Calculated properties

- N2H4 adsorbed on Ru(0001) precovered with 2.5 acac per nm², 1.59 nm² cell, acac: acetylacetonate: r2SCAN+rVV10//rev-vdW-DF2 (remark: the same calculation in rev-vdW-DF2 missed its lab check on clean surfaces; the clean surface's cell may differ in width) adsorption energy penalty vs. the clean surface (positive = weaker binding) -0.48 eV
- MoBr4 adsorbed on Mo(110) precovered with 14.3 Zn per nm², 1.12 nm² cell: RPBE//rev-vdW-DF2 (remark: the same calculation in rev-vdW-DF2 missed its lab check on clean surfaces; an adsorbed state may be short-lived; it may split as it lands) adsorption energy penalty vs. the clean surface (positive = weaker binding) 3.31 eV